{"compound": "hydroxylated monoclinic HfO2(001), with 7.6 bridging OH per nm²", "system": "F atom (bonded to C; F-C 1.34 Å; one of 3 alike) of intact adsorbed hexafluoroacetylacetone (enol), coverage 0.95 per nm²", "method": "r²SCAN ΔSCF on r²SCAN+rVV10 geometries", "remark": "its lab check passed, but had no case like this; at best metastable, as a reacted form is lower", "F 1s binding energy (referenced to the vacuum level of the adsorbate-free surface, calibrated to one measured line) [eV]": 693.14}